Computed values

* amorphous Si3N4 with 4.3×10¹⁴ cm⁻² NH2 and 4.3×10¹⁴ cm⁻² NH, reaction Ru(tmm)(CO)3 → Ru(tmm)(CO)2* + CO (Ru(tmm)(CO)3 = tricarbonyl(trimethylenemethane)ruthenium) at a full inhibitor layer of pinacolborane (bound by HBpin + H* → BC6H12O2* + H2; 1.7 per nm²), 1.16 nm² cell, gas at 10 Pa: transition-state theory on r²SCAN+rVV10 (remark: not checked against measurements; a spectator ligand has slipped on or left its metal; from a constrained structure, not a true saddle; its edge-sharing tetrahedra may be unusually reactive; one patch of a glass that a learned potential made; the constraint may raise the top; the slab has a lower form; with estimated vibrations) log10 of the net rate per site in s⁻¹, ignoring competing reactions (150 °C) -30.5, log10 of the net rate per site in s⁻¹, ignoring competing reactions (250 °C) -24.7, log10 of the net rate per site in s⁻¹, ignoring competing reactions (350 °C) -20.7
* amorphous HfO2 surface bearing 6.7 OH groups per nm², reaction [C2H3O2]* + HfCp(OMe)3 → OMe* + [C2H3O2]Hf(C5H5)(OMe)2* (HfCp(OMe)3 = (cyclopentadienyl)trimethoxohafnium) at a full inhibitor layer of acetic acid (bound by AcOH + OH* → C2H3O2* + H2O; 6.7 per nm²), less one molecule per cell,, 1.19 nm² cell: r²SCAN+rVV10 (remark: an unconfirmed saddle; one patch of a glass that a learned potential made) reacting Hf-O distance at the transition state (shortest of 3) 1.99 Å, reacting Hf-O distance at the transition state (longest of 3) 3.29 Å
* clean Ru(0001), hydridodimethylaluminium adsorbed, 1.01 nm² cell: optB88-vdW//r²SCAN+rVV10 (remark: not checked against measurements) molecular adsorption energy (negative if bound) -2.35 eV
* bare (100) face of TiN, reaction Ru(EtCp)(NC4H4) → C11H12NRu* + H* (by C-H scission, on the surface's metal atoms; Ru(EtCp)(NC4H4) = (ethylcyclopentadienyl)(pyrrolyl)ruthenium) at a full inhibitor layer of bis(dimethylamino)dimethylsilane (bound by SiMe2(NMe2)2 → SiC4H12N* + C2H6N*; 1.1 per nm²), 1.78 nm² cell: rev-vdW-DF2//r²SCAN+rVV10 (remark: not checked against measurements; an unconfirmed saddle) transition-state energy (relative to the separated reactants) 1.31 eV, shift of the transition-state energy by the inhibitor (inhibited less uninhibited surface, each at its best site) 1.60 eV
* amorphous SiO2 with 4.1 OH per nm², HfCl4 adsorbed on a full inhibitor layer of (dimethylamino)dimethyl(octyl)silane (bound by SiMe2(nOct)(NMe2) + H* → SiC10H23* + C2H7N; 2.8 per nm²), less one molecule per cell,, 1.45 nm² cell: optB88-vdW//r²SCAN+rVV10 (remark: not checked against measurements; one patch of a glass that a learned potential made; the reference layer relaxed to a lower form; the slab has a lower form) molecular adsorption energy (negative if bound) -0.95 eV
* clean Cu(111), reaction [C4H9S]* + RuCpEt(CO)2 → Et* + [C4H9S]Ru(C5H5)(CO)2 (RuCpEt(CO)2 = dicarbonyl(cyclopentadienyl)(ethyl)ruthenium) at a full inhibitor layer of butanethiol (bound by BuSH → C4H9S* + ½ H2; 6.1 per nm²), less one molecule per cell,, 1.48 nm² cell, gas at 10 Pa: transition-state theory on r²SCAN+rVV10 (remark: not checked against measurements; from a constrained structure, not a true saddle; the final products' energy is unknown; with estimated vibrations) log10 of the net rate per site in s⁻¹, ignoring competing reactions (150 °C) -45.7, log10 of the net rate per site in s⁻¹, ignoring competing reactions (250 °C) -37.3, log10 of the net rate per site in s⁻¹, ignoring competing reactions (350 °C) -31.6
* molybdenum (110) surface with an ordered (2×1) oxygen adlayer in three-fold hollows at half-monolayer coverage, HfCl4 adsorbed on a full inhibitor layer of butanethiol (bound by BuSH → C4H9S* + ½ H2; 5.0 per nm²), 1.82 nm² cell: transition-state theory on rev-vdW-DF2//r²SCAN+rVV10 (remark: not checked against measurements; with estimated vibrations) log10 of the rate constant of molecular desorption in s⁻¹ (150 °C) 12.7
* OH- and H-passivated Si(100)-(2×1) with one of each on every dimer and the OH groups lined up on a single side of the row, reaction O-H* + MoCl5 → O-MoCl4* + HCl at a full inhibitor layer of (dimethylamino)trimethylsilane (bound by SiMe3(NMe2) + H* → SiC3H9* + C2H7N; 3.4 per nm²), less one molecule per cell,, 1.18 nm² cell: optB88-vdW//r²SCAN+rVV10 (remark: not checked against measurements; its electronic state is in doubt) transition-state energy (relative to the separated reactants) 0.11 eV, shift of the transition-state energy by the inhibitor (inhibited less uninhibited surface, each at its best site) 1.13 eV
* clean W(110), MoO2Br2 adsorbed on a full inhibitor layer of (dimethylamino)trimethylsilane (bound by SiMe3(NMe2) → SiC5H14N* + ½ H2; 2.0 per nm²), less one molecule per cell,, 1.48 nm² cell, gas at 10 Pa: transition-state theory on r²SCAN+rVV10 (remark: not checked against measurements; with estimated vibrations) log10 of the equilibrium fractional coverage by the intact molecule, ignoring reactions (400 °C) 0.0
* hydroxylated m-ZrO2(-111) surface (4.5 bridging OH/nm²), tris(acetylacetonato)ruthenium adsorbed, 1.33 nm² cell, gas at 10 Pa: transition-state theory on rev-vdW-DF2//r²SCAN+rVV10 (remark: not checked against measurements; a lower, reacted state exists) log10 of the equilibrium fractional coverage by the intact molecule, ignoring reactions (250 °C) -7.1
* wz-CoO(0001) with 5.7 bridging OH nm⁻², as a model of the native oxide on cobalt, reaction Ru(tmm)(CO)3 → Ru(tmm)(CO)2* + CO (Ru(tmm)(CO)3 = tricarbonyl(trimethylenemethane)ruthenium) at a full inhibitor layer of (dimethylamino)trimethylsilane (bound by SiMe3(NMe2) + H* → SiC3H9* + C2H7N; 2.8 per nm²), less one molecule per cell,, 1.40 nm² cell, gas at 10 Pa: transition-state theory on rev-vdW-DF2//r²SCAN+rVV10 (remark: not checked against measurements; this method nearly closes the oxide's gap; with estimated vibrations) log10 of the net rate per site in s⁻¹, ignoring competing reactions (150 °C) -15.2, log10 of the net rate per site in s⁻¹, ignoring competing reactions (250 °C) -12.4, log10 of the net rate per site in s⁻¹, ignoring competing reactions (350 °C) -10.5
* AlN(0001), with NH2 on three in four of the top Al atoms and NH3 on the rest, carrying the product of N-H* + Ru(acac)3 → N-Ru(acac)2* + Hacac, reaction Ru(acac)2* + H2 → RuH(acac)* + Hacac, 1.00 nm² cell: HSE06-D3(BJ)//r²SCAN+rVV10 (remark: not checked against measurements; the gaseous product is hardly bound there; the polar slab has an unscreened field; the precursor's own reaction is doubtful) reaction energy (from the separated reactants to the adsorbed products) 0.88 eV